First-principles data

Task: estimate the GFN1-xTB (tight binding) result for InGaAlP₃ in P3m1.
Answer: elastic stiffness constant C44 29.62 GPa, Poisson's ratio (Voigt–Reuss–Hill average) 0.294, empirical-model Hv 5.100 GPa, polycrystalline longitudinal sound velocity 5.644 km/s, transverse elastic wave velocity in the polycrystal 3.050 km/s and ΘD (elastic) 355.3 K

Q: What does DFT-PBEsol give for ordered Ge₀.₂₅Si₀.₇₅ in P4̄m2 ((001) biaxial strain, ε = -2.4%)?
A: The elastic stiffness constant C44 is 68.56 GPa, the total energy per atom referenced to zero strain is 12.61 meV per atom, the average in-plane stress (σxx + σyy)/2 (tensile > 0) is -4.209 GPa, the Poisson's ratio (Voigt–Reuss–Hill average) is 0.261, the polycrystalline longitudinal sound velocity is 7.314 km/s and the transverse elastic wave velocity in the polycrystal is 4.158 km/s.

Q: What does EAM (force field) give for TaW2 in I4/mmm?
A: The elastic stiffness constant C44 is 132.8 GPa, the Poisson's ratio (Voigt–Reuss–Hill average) is 0.301, the polycrystalline longitudinal sound velocity is 4.787 km/s, the transverse elastic wave velocity in the polycrystal is 2.555 km/s and the ΘD (elastic) is 334.1 K.

Task: estimate the DFT-PBEsol result for rock-salt lutetium monosulfide in Fm3̄m.
Answer: elastic stiffness constant C44 22.51 GPa, ħω_p (directional average) 7.418 eV, ρ0λ averaged over transport directions 9.171 10⁻¹⁶ Ω m², Poisson's ratio (Voigt–Reuss–Hill average) 0.306, polycrystalline longitudinal sound velocity 4.429 km/s and transverse elastic wave velocity in the polycrystal 2.344 km/s

Task: estimate the PET-OMAD-S (machine-learned potential) result for TiSi₂C₃ in I4̄m2.
Answer: elastic stiffness constant C44 54.37 GPa, Poisson's ratio (Voigt–Reuss–Hill average) 0.325, polycrystalline longitudinal sound velocity 9.231 km/s, transverse elastic wave velocity in the polycrystal 4.700 km/s and ΘD (elastic) 700.5 K

Q: What does PET-OMAD-S (machine-learned potential) give for SrAs in P6̄2m?
A: The elastic stiffness constant C44 is 27.63 GPa, the Poisson's ratio (Voigt–Reuss–Hill average) is 0.266, the polycrystalline longitudinal sound velocity is 3.965 km/s, the transverse elastic wave velocity in the polycrystal is 2.238 km/s and the ΘD (elastic) is 238.8 K.

Q: What does DFT (LDA) give for half-Heusler HfNiSi?
A: The elastic stiffness constant C44 is 97.84 GPa, the Poisson's ratio (Voigt–Reuss–Hill average) is 0.266, the polycrystalline longitudinal sound velocity is 5.678 km/s, the transverse elastic wave velocity in the polycrystal is 3.208 km/s and the ΘD (elastic) is 428.1 K.

Task: estimate the DFT-PBEsol result for Pb₂SnSTe₂ in P3̄m1.
Answer: elastic stiffness constant C44 48.69 GPa, Poisson's ratio (Voigt–Reuss–Hill average) 0.255, polycrystalline longitudinal sound velocity 3.425 km/s, transverse elastic wave velocity in the polycrystal 1.965 km/s and ΘD (elastic) 209.7 K

Q: What does PET-OMAD-S (machine-learned potential) give for wurtzite AlN in P63mc?
A: The elastic stiffness constant C44 is 104.1 GPa, the ω_max(Γ) of the simulation cell is 713.8 cm^-1, the Poisson's ratio (Voigt–Reuss–Hill average) is 0.248, the polycrystalline longitudinal sound velocity is 10.36 km/s, the transverse elastic wave velocity in the polycrystal is 6.000 km/s and the ΘD (elastic) is 906.5 K.
As measured, it has a C44 of 120 GPa (wurtzite, 300 K), a Poisson's ratio of 0.25 (ceramic, 298 K), a longitudinal speed of sound of 10.7 km/s (ceramic, density 3.23 g/cm3), a transverse speed of sound of 6333 m/s (wurtzite) and a Debye temperature of 950 K.

Q: What does PET-OMat-S (machine-learned potential) give for ordered W₀.₆₂₅Mo₀.₃₇₅ in R32?
A: The elastic stiffness constant C44 is 150.4 GPa, the Poisson's ratio (Voigt–Reuss–Hill average) is 0.306, the polycrystalline longitudinal sound velocity is 5.196 km/s, the transverse elastic wave velocity in the polycrystal is 2.745 km/s and the ΘD (elastic) is 360.6 K.

Task: estimate the DFT-PBE result for B2 HfRu in Pm-3m.
Answer: elastic stiffness constant C44 79.67 GPa, Poisson's ratio (Voigt–Reuss–Hill average) 0.287, polycrystalline longitudinal sound velocity 4.912 km/s, transverse elastic wave velocity in the polycrystal 2.685 km/s, ΘD (elastic) 346.1 K and ħω_p (directional average) 4.397 eV

Q: What does PET-OMAD-S (machine-learned potential) give for TiMoN in I4̄m2?
A: The elastic stiffness constant C44 is 90.44 GPa, the Poisson's ratio (Voigt–Reuss–Hill average) is 0.294, the polycrystalline longitudinal sound velocity is 6.952 km/s, the transverse elastic wave velocity in the polycrystal is 3.757 km/s and the ΘD (elastic) is 550.3 K.

Q: What does PET-OMAD-S (machine-learned potential) give for CaCd₂Sb₂ in P3̄m1?
A: The elastic stiffness constant C44 is 12.05 GPa, the Poisson's ratio (Voigt–Reuss–Hill average) is 0.316, the polycrystalline longitudinal sound velocity is 3.349 km/s, the transverse elastic wave velocity in the polycrystal is 1.736 km/s and the ΘD (elastic) is 190.9 K.

Task: estimate the PET-OMAD-S (machine-learned potential) result for BaCu₂Se₂ in I4/mmm.
Answer: elastic stiffness constant C44 20.57 GPa, Poisson's ratio (Voigt–Reuss–Hill average) 0.324, polycrystalline longitudinal sound velocity 3.668 km/s, transverse elastic wave velocity in the polycrystal 1.870 km/s and ΘD (elastic) 227.3 K

Task: estimate the DFT-PBEsol result for B1 scandium monosulfide.
Answer: elastic stiffness constant C44 35.81 GPa, Poisson's ratio (Voigt–Reuss–Hill average) 0.270, polycrystalline longitudinal sound velocity 7.135 km/s, transverse elastic wave velocity in the polycrystal 4.003 km/s and ΘD (elastic) 515.6 K

Task: estimate the SevenNet-l3i5 (machine-learned potential) result for CuRu3 in P4/mmm.
Answer: elastic stiffness constant C44 142.9 GPa, Poisson's ratio (Voigt–Reuss–Hill average) 0.361, polycrystalline longitudinal sound velocity 6.041 km/s, transverse elastic wave velocity in the polycrystal 2.818 km/s and ΘD (elastic) 396.1 K